DFT results

ordered Hf0.5Zr0.5Si (P21/m), (010) slab, film thickness 5.7 Å / DFT (PBE) / electronic density of states near the Fermi level (within about 0.2 eV) 0.403 states/eV per atom